Simulation summary

Within DFT (PBEsol), orthorhombic Ru$_3$Cu (Pmmm) is found to have a bulk modulus of 296 GPa.
Within SevenNet-l3i5 (machine-learned potential), SrRuIrO6 (P312) is found to have a bulk modulus of 83 GPa.
monoclinic NiCo$_4$Pd (P2/m) was studied in PET-OMat-S (machine-learned potential), where its bulk modulus equals 186 GPa.
monoclinic ZnHg$_3$Se$_2$STe (Pm) was studied in PET-OMat-S (machine-learned potential), where its bulk modulus equals 43 GPa.
Within PET-OMat-S (machine-learned potential), trigonal W$_3$MoC$_2$Si$_2$ (P3m1) is found to have a bulk modulus of 233 GPa.
PtCu3 (Pm-3m) was studied in r2SCAN meta-GGA, where its bulk modulus equals 191 GPa.
trigonal scandium(III) selenide (P$\bar{3}$m1) was studied in PET-MAD-S 1.6+D3(BJ) (machine-learned potential), where its bulk modulus equals 37 GPa.
Within DFT (PBEsol), triclinic Ga$_2$Al$_2$TeSe$_5$ (P1) is found to have a bulk modulus of 29 GPa.